At the r2SCAN ΔSCF on r2SCAN+rVV10 geometries level, a surface Ga atom (bonded to 3 O, and to C of the adsorbate; 0.1 Å above the adsorbate-free surface's top heavy atom) beside reacted GaMe3 (split into C2H6Ga (on O) and CH3 (on Ga)) on clean β-Ga2O3(010) slab (coverage 0.73 per nm²) (remark: its lab check passed, but had no case like this; the surface is metastable, as it has a lower form; other products may be lower) shows a core-level Ga 2p3/2 binding-energy shift (relative to the substrate's own line) of -0.47 eV, an initial-state part of the Ga 2p3/2 shift (relative to the substrate's own line) of -0.34 eV and a final-state (screening) part of the Ga 2p3/2 shift (relative to the substrate's own line) of -0.13 eV.